Computed values

Crystal, Space group, Functional, Remark, Result, experimental value
cubic K2Pt (111) on hexagonal BeO (0001)A, -, r2SCAN+rVV10, -, ideal work of separation 1.01 J m⁻²; shortest nearest-neighbour distance across the interface 2.59 Å; interfacial dipole -1.53 eV, -
hexagonal MoC (11-20)/rhombohedral Al2O3 (01-12) contact, -, r2SCAN+rVV10 with HSE06 band edges, this method failed a lab check: a barrier's change between two metals on one substrate, electron barrier height 3.94 eV; hole barrier height 4.26 eV, -
trigonal Sm2O2S (0001) on cubic AlP (111)A, -, r2SCAN+rVV10, -, ideal work of separation 1.97 J m⁻²; shortest nearest-neighbour distance across the interface 1.85 Å; interfacial dipole -1.34 eV, -
vertical CdPSe3/SnSe2 heterostructure of monolayers, -, r2SCAN+rVV10 with HSE06 band edges, this method failed a lab check: barrier for holes, Ev(bottom layer) - Ev(top layer) -0.262 eV, -
rhombohedral Ba3W2O9 (11-20)/tetragonal SnO2 (101) stack, -, r2SCAN+rVV10 with HSE06 band edges, -, Ev(film) - Ev(substrate) 0.437 eV; Ec(film) - Ec(substrate) 2.51 eV, -
"Fm-3m Cu(110) on P42/nmc ZrO2(101), fit 2", -, r2SCAN+rVV10, -, shortest nearest-neighbour distance across the interface 2.00 Å; interfacial dipole 0.593 eV, -
"K2NiF4-type Ba2ZrS4 (001) on tetragonal AlInAs2 (100) [zincblende (110)], fit 3", -, r2SCAN+rVV10, -, ideal work of separation 0.526 J m⁻²; shortest nearest-neighbour distance across the interface 2.30 Å; interfacial dipole -2.13 eV, -
orthorhombic Nb2C (100) on trigonal Se (10-10), -, r2SCAN+rVV10, this method failed a lab check: work of separation, ideal work of separation 3.86 J m⁻², -
SrSnO3 (001)/Ni (001) interface, -, r2SCAN+rVV10, this method failed a lab check: a work of adhesion's change between two substrates, ideal work of separation 2.24 J m⁻²; work of adhesion Wad (at most 2γ_metal) 2.24 J m⁻²; contact angle 103 deg, -
La3Si on top of ZrO2, -, DFT (r2SCAN), a learned potential made the glass, work function of the metal surface exposed by separating the interface 2.72 eV, -
tetragonal Ta5Ge3 (101) on 3C-Ag (111), -, r2SCAN+rVV10, -, ideal work of separation 2.39 J m⁻²; shortest nearest-neighbour distance across the interface 2.66 Å; CPD -0.289 eV, -
AlRh5Mg2B2, P4/mbm, DFT (r2SCAN), -, theoretical bandgap energy 0.00 eV, -
Mg3Pt on top of Al2O3, -, DFT (r2SCAN), a learned potential made the glass, work function of the metal surface exposed by separating the interface 3.37 eV, -
hexagonal VP (10-10) on cubic LaPd3 (110), -, r2SCAN+rVV10, -, ideal work of separation 2.82 J m⁻²; shortest nearest-neighbour distance across the interface 2.29 Å; CPD 0.763 eV, -
CdTe (110) contacted by Cr, -, r2SCAN with HSE06 band edges, this method failed a lab check: a barrier's change between two contacts on one III–V crystal; this method failed a lab check: a barrier's change between two nitrides or other such compounds on Si or Ge, electron barrier height -0.312 eV; hole barrier height 1.56 eV, "Cr on CdTe: Schottky barrier for holes 0.99 eV (single crystal, p-type, stoichiometric surface, cleaved or hydrogen heat treated)"
Fm-3m ThO2(111) on P63mc CdS(10-10), -, r2SCAN+rVV10, -, ideal work of separation 0.976 J m⁻²; shortest nearest-neighbour distance across the interface 2.23 Å; interfacial dipole -1.22 eV, -
Ge/MgS interface on a (110) In0.1875Al0.1875Ga0.625As substrate, -, HSE06+SOC, -, Ev(first layer) - Ev(second layer) 3.26 eV; theoretical bandgap of the first layer 0.436 eV; theoretical bandgap of the second layer 4.35 eV, -
L-Mg2NF (001) on cubic BaZrO3 (100), -, r2SCAN+rVV10, -, ideal work of separation 2.73 J m⁻²; shortest nearest-neighbour distance across the interface 2.04 Å; interfacial dipole -0.372 eV, -
hexagonal MoTe2 (0001)/tetragonal LaOBr (001) stack, -, r2SCAN+rVV10 with HSE06 band edges, -, Ev(film) - Ev(substrate) 2.77 eV; Ec(film) - Ec(substrate) -1.04 eV, -
F-43m SiGe(110) on Cmcm Sr2Ta2O7(010), -, r2SCAN+rVV10, -, ideal work of separation 1.02 J m⁻²; shortest nearest-neighbour distance across the interface 1.77 Å; interfacial dipole 1.52 eV, -
D0a Cu3Al (100) on tetragonal BaAu2O4 (110), -, r2SCAN+rVV10, -, shortest nearest-neighbour distance across the interface 1.75 Å; interfacial dipole 0.0474 eV, -
tetragonal Bi2O2Se (101) on hexagonal BaAgP (0001), -, r2SCAN+rVV10, -, ideal work of separation 0.819 J m⁻²; shortest nearest-neighbour distance across the interface 2.48 Å; interfacial dipole 1.57 eV, -
monoclinic AlNbO4 (001)/cubic MgSe (100) stack, -, r2SCAN+rVV10 with HSE06 band edges, -, Ev(film) - Ev(substrate) -3.76 eV; Ec(film) - Ec(substrate) -1.18 eV, -
hexagonal Ru7B3 (10-10) on monoclinic ScTaO4 (010), -, r2SCAN+rVV10, -, shortest nearest-neighbour distance across the interface 2.06 Å; interfacial dipole 0.702 eV, -
Ga2InN3, Cmc2_1, DFT (r2SCAN), -, D_calc 6.50 g/cm^3; E_compound − E_competing phases 12 meV per atom; crystal binding energy relative to isolated atoms 4.20 eV atom⁻¹, -
Sc3Mo on top of ZrO2, -, r2SCAN with HSE06 band edges, a learned potential made the glass; doubtful, hole barrier height 4.29 eV, -
trigonal Se (10-10) on palmierite-type Ba3P2O8 (0001), -, r2SCAN+rVV10, -, ideal work of separation 0.345 J m⁻²; shortest nearest-neighbour distance across the interface 2.96 Å; interfacial dipole 0.860 eV, -
"P-AuBr (001) on cubic BaSnO3 (100), fit 2", -, r2SCAN+rVV10, -, ideal work of separation 0.316 J m⁻²; shortest nearest-neighbour distance across the interface 3.09 Å; interfacial dipole -0.257 eV, -
cubic InSb (110) on cubic SrSe (100), -, r2SCAN+rVV10, -, ideal work of separation 0.389 J m⁻²; shortest nearest-neighbour distance across the interface 2.86 Å; interfacial dipole 1.06 eV, -
antifluorite Na2O (111) on hexagonal MoTe2 (0001), -, r2SCAN+rVV10, -, ideal work of separation 0.298 J m⁻²; shortest nearest-neighbour distance across the interface 3.11 Å; interfacial dipole -1.00 eV, -
orthorhombic LaYO3 (100) on tetragonal BaTiO3 (110), -, r2SCAN+rVV10, -, ideal work of separation 2.50 J m⁻²; shortest nearest-neighbour distance across the interface 1.97 Å; interfacial dipole -0.519 eV, -
orthorhombic CuTe (001) on rhombohedral CsICl2 (01-12), -, r2SCAN+rVV10, -, shortest nearest-neighbour distance across the interface 3.58 Å; interfacial dipole -0.149 eV, -